At the r2SCAN+rVV10 with HSE06 band edges level, fcc Au (100) on top of sulvanite-type Cu$_3$TaTe$_4$ (110), fit 4 (remark: this method failed a lab check: a barrier's change between two metals on one substrate) shows an n-type Schottky barrier height of 0.971 eV and a p-type Schottky barrier height of 0.662 eV.
At the r2SCAN+rVV10 level, fcc Cu (111) with a tetragonal Ta$_2$Si (101) overlayer, fit 3 shows an ideal work of separation (W$_{sep}$) of 3.45 J m⁻², a closest atomic contact across the interface of 2.30 Å and a Φ(film) − Φ(substrate) of -0.881 eV.
At the r2SCAN+rVV10 level, scheelite-type ZrGeO$_4$ (112) with a chalcopyrite AgAlTe$_2$ (101) overlayer shows an ideal work of separation (W$_{sep}$) of 1.02 J m⁻², a closest atomic contact across the interface of 1.75 Å and a dipole potential step across the interface of 0.0637 eV.
According to r2SCAN+rVV10 with HSE06 band edges, hexagonal Nb$_3$Te$_4$ (10-10) on top of rock-salt NdN (100) (remark: this method failed a lab check: a barrier's change between two metals on one substrate; 4f levels left out) has an n-type Schottky barrier height of -0.445 eV and a p-type Schottky barrier height of 0.940 eV.
At the r2SCAN+rVV10 with HSE06 band edges level, C49 ZrSi$_2$ (001) on top of orthorhombic Li$_2$PdO$_2$ (001) (remark: this method failed a lab check: a barrier's change between two metals on one substrate) shows an n-type Schottky barrier height of 0.853 eV and a p-type Schottky barrier height of 2.39 eV.
According to r2SCAN+rVV10 with HSE06 band edges, the rhombohedral RbLaSe$_2$ (10-14)/tetragonal InPS$_4$ (100) interface has a VBO (film − the substrate) of 2.14 eV and a CBO (film − the substrate) of 1.55 eV.
At the r2SCAN+rVV10 with HSE06 band edges level, the cubic CaO (100)/trirutile MgSb$_2$O$_6$ (100) interface shows a VBO (film − the substrate) of 3.03 eV and a CBO (film − the substrate) of 5.07 eV.
At the r2SCAN+rVV10 level, I4/mmm Ba4Sb2O(001) on I-42d CdGeAs2(100) shows an ideal work of separation (W$_{sep}$) of 0.868 J m⁻², a closest atomic contact across the interface of 2.71 Å and a dipole potential step across the interface of -0.951 eV.
At the r2SCAN level, fergusonite LuNbO4 [C2/c] shows a shear modulus μ of 65 GPa and an elastic modulus of 172 GPa.
According to r2SCAN+rVV10 with HSE06 band edges, the orthorhombic Bi$_2$S$_3$ (100)/cubic ZrOS (110) interface has a VBO (film − the substrate) of 0.393 eV and a CBO (film − the substrate) of -1.46 eV.
According to r2SCAN+rVV10, cubic TlBr (100) with a hexagonal CuAlO$_2$ (10-10) overlayer has an ideal work of separation (W$_{sep}$) of 0.315 J m⁻², a closest atomic contact across the interface of 2.81 Å and a dipole potential step across the interface of 0.461 eV.
According to r2SCAN+rVV10 with HSE06 band edges, cubic Pd$_3$Sn (100) on top of cubic SrO (100) (remark: this method failed a lab check: a barrier's change between two metals on one substrate) has an n-type Schottky barrier height of 2.55 eV and a p-type Schottky barrier height of 2.22 eV.